According to DFT-r2SCAN, Sr₄Pd₃In intermetallic in No. 25 has a density of states at the Fermi level of 0.41 per eV per atom.

According to DFT-r2SCAN, zirconium titanium zinc carbide (Zr₂TiZnC) in No. 123 has a density of states at the Fermi level of 0.33 per eV per atom.

At the r2SCAN+rVV10 level, sodium manganese uranium selenide (NaMnUSe₄) in No. 74 shows a density of states at the Fermi level of 0.40 per eV per atom.

At the DFT-r2SCAN level, CaMgIn intermetallic in No. 129 shows a density of states at the Fermi level of 0.51 per eV per atom.

According to DFT-r2SCAN, Hf₃NbZn₂ intermetallic in No. 123 has a density of states at the Fermi level of 0.91 per eV per atom.

At the DFT-r2SCAN level, YPt₂ intermetallic in No. 227 shows a density of states at the Fermi level of 0.45 per eV per atom.

According to DFT-r2SCAN, Y2Ni3CuSn4 in P-4m2 has a density of states at the Fermi level of 0.41 per eV per atom.

At the DFT-r2SCAN level, barium copper gallium germanide (Ba₂CuGa₄Ge₃) in No. 115 shows a density of states at the Fermi level of 0.35 per eV per atom.